{"formula": "Sr2CoH6", "sg": "Fm-3m", "xc": "r²SCAN", "crystallographic density D_x [g/cm^3]": 3.94, "atomisation energy per atom [eV/atom]": 3.05, "electronic density of states at the Fermi level N(E_F) [per eV per atom]": 0.11}
{"formula": "Sc5ZnGa2", "sg": "R-3m", "xc": "r²SCAN", "site magnetic moment (max.) [Bohr magnetons]": 0.60, "saturation magnetisation μ_0M_s [T]": 0.19, "absolute DOS spin polarization at E_F [%]": 40, "energy gain of the FM state over the most stable alternative spin configuration [meV per magnetic atom]": 7.4}
{"formula": "stannite Cu2HgSnSe4", "sg": "I-42m", "xc": "HSE06 with spin-orbit coupling", "calculated band gap [eV]": 0.2, "expt.": "band gap 0.17 eV (stannite, 300 K, direct)"}
{"formula": "KBaNb2O6", "sg": "Fm-3m", "xc": "r²SCAN", "crystallographic density D_x [g/cm^3]": 5.73, "formation energy ΔE_cp relative to the most competing phases [meV per atom]": -3, "atomisation energy per atom [eV/atom]": 6.26, "electronic density of states at the Fermi level N(E_F) [per eV per atom]": 0.19}
{"formula": "eskolaite (chromia)", "xc": "PBE+U", "formation energy [eV/atom]": -2.3, "expt.": "formation enthalpy -270 kcal/mol (298 K)"}
{"formula": "Ca2AsBr", "sg": "R-3m", "xc": "HSEsol", "calculated band gap [eV]": 2.1}
{"formula": "mawbyite (PbFe2(AsO4)2(OH)2)", "xc": "r²SCAN", "G-modulus [GPa]": 46, "Young modulus [GPa]": 119}
{"formula": "sodium calcium phosphate (NaCaPO4)", "sg": "P3m1", "xc": "r²SCAN+rVV10", "magnetic moment per atom [Bohr magnetons per atom]": 0.0}
{"formula": "CeRu2Al5", "sg": "Immm", "xc": "GGA-PBE", "cell volume per atom [Å3/atom]": 18}
{"formula": "Mn2Fe6O11", "sg": "P1", "xc": "r²SCAN+rVV10", "calculated min. direct gap [eV]": 0.39}
{"formula": "Np3Ir3Ga8", "sg": "C2/m", "xc": "r²SCAN", "formation energy [eV/atom]": -0.6}
{"formula": "Mg5SnTe3", "sg": "R3m", "xc": "r²SCAN", "cell volume per atom [Å3/atom]": 32}
{"formula": "Li2Y2CdTe5", "sg": "R3m", "xc": "HSE", "cell volume per atom [Å3/atom]": 31}
{"formula": "Be3Mo4S11", "sg": "P-6", "xc": "HSE", "calculated min. direct gap [eV]": 2.42}
{"formula": "LiHCl2", "sg": "P-421m", "xc": "optB86b-vdW", "energy cost of exfoliation per unit area (ΔE_exf) [meV/Å²]": 13.3}
{"formula": "Sn2SbSe2I3", "sg": "Cmc21", "xc": "r²SCAN+rVV10", "crystallographic density D_x [g/cm^3]": 5.42, "formation energy ΔE_cp relative to the most competing phases [meV per atom]": 65, "atomisation energy per atom [eV/atom]": 2.82}
{"formula": "Ti3Ni7Al5", "sg": "R3m", "xc": "GGA-PBE", "magnetic moment per atom [Bohr magnetons per atom]": 0.0}
{"formula": "CsNaCu6S4", "sg": "C2/m", "xc": "r²SCAN", "formation energy [eV/atom]": -0.5}
{"formula": "scandium oxychloride (ScOCl)", "sg": "P4/nmm", "xc": "HSE", "calculated min. direct gap [eV]": 5.83}
{"formula": "Ba3SrTi2Re2O12", "sg": "I-42d", "case": "transition: Néel", "xc": "r²SCAN fit to orders, Monte Carlo", "Néel temperature T_N from a fit to the energies of magnetic orderings [K]": 228}
{"formula": "NbCo2Al5", "sg": "I4/mmm", "xc": "r²SCAN", "crystallographic density D_x [g/cm^3]": 5.30, "formation energy ΔE_cp relative to the most competing phases [meV per atom]": 18, "atomisation energy per atom [eV/atom]": 4.72, "electronic density of states at the Fermi level N(E_F) [per eV per atom]": 0.11}
{"formula": "CrAt3", "sg": "R-3", "xc": "r²SCAN+rVV10", "site magnetic moment (max.) [Bohr magnetons]": 3.23, "saturation magnetisation μ_0M_s [T]": 0.24, "energy gain of the FM state over the most stable alternative spin configuration [meV per magnetic atom]": 8}
{"formula": "TaCoIr6", "sg": "Fm-3m", "xc": "r²SCAN", "formation energy [eV/atom]": -0.3}
{"formula": "TlPbLaSe6", "sg": "I422", "xc": "r²SCAN", "formation energy [eV/atom]": -0.8}
{"formula": "K2RuNbO6", "sg": "Imma", "xc": "r²SCAN", "crystallographic density D_x [g/cm^3]": 4.26, "atomisation energy per atom [eV/atom]": 5.18}
{"formula": "NaLi2BeAlS4", "sg": "P21", "xc": "r²SCANh", "magnetic moment per atom [Bohr magnetons per atom]": 0.0}
{"formula": "Y2Pt2Bi", "sg": "P4/mbm", "xc": "GGA-PBE", "cell volume per atom [Å3/atom]": 23}
{"formula": "Co2(CN2)3", "sg": "R-3c", "xc": "r²SCAN", "formation energy [eV/atom]": 0.2}
{"formula": "Cr5TeI8", "sg": "C2/m", "xc": "r²SCAN", "formation energy [eV/atom]": -0.5}
{"formula": "ThFe2Si2", "sg": "Fmmm", "xc": "r²SCAN", "crystallographic density D_x [g/cm^3]": 8.13, "formation energy ΔE_cp relative to the most competing phases [meV per atom]": 169, "atomisation energy per atom [eV/atom]": 5.29, "electronic density of states at the Fermi level N(E_F) [per eV per atom]": 0.44}
{"formula": "Li2ZrS3", "sg": "C2/c", "xc": "GGA-PBE", "magnetic moment per atom [Bohr magnetons per atom]": 0.0}
{"formula": "Be5AlC3", "sg": "R-3m", "xc": "r²SCAN", "magnetic moment per atom [Bohr magnetons per atom]": 0.0}